[HSE06] Zr₃Cu₂AuAl₃ in P6̄2m, #189: DOS within ~0.2 eV of EF = 0.225 states/eV per atom
[r2SCAN] In₃GaAl₂N₆ in P3m1, #156: mh* (harmonic average over directions) = 0.495 mₑ
[r2SCAN] scheelite lutetium niobate in I4₁/a, #88 (remark: doubtful): conduction-band effective mass = 2.30 mₑ
[HSE06] NaLiH₂Se₂ in P1, #1: computed band gap = 3.79 eV
[HISS+SOC] TiTa₂W₅ in I4/mmm, #139: computed band gap = 0.00 eV
[HSE06] Cu₆TeSe₆ in R3̄m, #166: formation energy = -0.06 eV/atom
[PBEsol] Pb₂HgSe₂Te in P3̄m1, #164: cell volume per atom = 27.9 Å^3/atom
[PET-OMat-S (machine-learned potential)] HfNb₂Mn₃ in P4/mmm, #123: wavenumber of the lowest-lying optical phonon at the Brillouin zone centre (negative if imaginary) = 72.89 cm⁻¹
[PBEsol] NaRbBi₂O₄ in C2, #5: cell volume per atom = 19.7 Å^3/atom
[PBEsol] Ga₃Al₂BAs₆ in P3m1, #156: cell volume per atom = 21.2 Å^3/atom
[r2SCAN+SOC] BaCaCu₂Ag₂ in P3̄m1, #164: formation energy = -0.14 eV/atom
[HSE06] Al₃P₂As in P4̄m2, #115, at 2 GPa: computed band gap = 2.08 eV